Simulation summary

formula & space group & case & theory & remark & result \\
\hline
Na2LiBa3SbBi2 & Amm2, no. 38 & - & GGA-PBEsol & - & formation energy -0.8 eV/atom \\
Ta5Mn4Rh & P4/mmm & (101) surface, 11.8 Å film & GGA-PBEsol & doubtful: two programs disagree under PBEsol & magnetic moment 0.2 μB/atom \\